Computed values

| Compound | Symmetry | Case | Method | Remark | Maximum zone-center phonon frequency (no LO-TO splitting) [cm-1] |
|---|---|---|---|---|---|
| CsKClI | No. 160 | - | DFT (PBE) | without LO-TO splitting | 110 |
| In3GaN4 | P3m1 | on the lattice of In3ScN4 | SevenNet-0 (machine-learned potential) | without LO-TO splitting | 542 |
| L10 PtPd | No. 123 | -1.5% biaxial strain parallel to (001) | rVV10 | without LO-TO splitting | 194 |
| BaPbTi₂O₆ | No. 123 | under 15 GPa pressure | PET-OMAD-S (machine-learned potential) | without LO-TO splitting | 761 |